Formula; System; Theory; Remark; Result
gaseous RhO; name: rhodium monoxide; ωB97M-V//ωB97X-D3(BJ); "not checked against measurements; unsure, as CCSD(T) disagrees"; "vertical electron affinity 1.20 eV; anion vertical detachment energy 1.20 eV"
gaseous MnO2Cl; name: chlorodioxomanganese; B2GP-PLYP-D3(BJ)//ωB97X-D3(BJ); "not checked against measurements; a ground state's spin is unsure; spin-contaminated"; "vertical electron affinity 3.33 eV; anion vertical detachment energy 3.74 eV"
gaseous GeHI2; name: diiodogermyl radical; r2SCAN-D4//ωB97X-D3(BJ); "not checked against measurements; probably a little low, as the bonds to iodine come out too short"; "vertical electron affinity 2.24 eV; anion vertical detachment energy 3.39 eV"
gaseous BHBr2; name: dibromoborane; PBE0-D3(BJ)//ωB97X-D3(BJ); not checked against measurements; "vertical electron affinity 0.26 eV; adiabatic electron affinity 0.66 eV; anion vertical detachment energy 1.59 eV"
gaseous ZrCl; name: zirconium monochloride; B2GP-PLYP-D3(BJ)//ωB97X-D3(BJ); "not checked against measurements; a ground state's spin is unsure; spin-contaminated"; "vertical electron affinity 1.03 eV; adiabatic electron affinity 1.08 eV"
gaseous PhNO2; name: nitrobenzene; B2GP-PLYP-D3(BJ)//ωB97X-D3(BJ); not checked against measurements; "vertical electron affinity 0.44 eV; anion vertical detachment energy 1.08 eV"
gaseous Ti(MeCp)I3; name: triiodo(methylcyclopentadienyl)titanium; ωB97M-V//ωB97X-D3(BJ); "not checked against measurements; probably a little low, as the bonds to iodine come out too short"; vertical electron affinity 2.39 eV
gaseous AlFBr2; name: dibromofluoroaluminium; CCSD(T)//ωB97X-D3(BJ); not checked against measurements; "vertical electron affinity 0.23 eV; adiabatic electron affinity 1.35 eV; anion vertical detachment energy 2.57 eV"
gaseous CoOI; name: iodooxocobalt; r2SCAN-D4//ωB97X-D3(BJ); "not checked against measurements; probably a little low, as the bonds to iodine come out too short"; "vertical electron affinity 2.61 eV; anion vertical detachment energy 2.72 eV"
gaseous CoCp; name: (cyclopentadienyl)cobalt; PBE0-D3(BJ)//ωB97X-D3(BJ); not checked against measurements; vertical electron affinity 0.74 eV
gaseous SiHI; name: iodosilylene; PBE0-D3(BJ)//ωB97X-D3(BJ); not checked against measurements; "vertical electron affinity 1.41 eV; adiabatic electron affinity 1.60 eV; anion vertical detachment energy 1.67 eV"
gaseous AgBr; name: silver monobromide; ωB97M-V//ωB97X-D3(BJ); not checked against measurements; "vertical electron affinity 1.33 eV; adiabatic electron affinity 1.44 eV; anion vertical detachment energy 1.54 eV"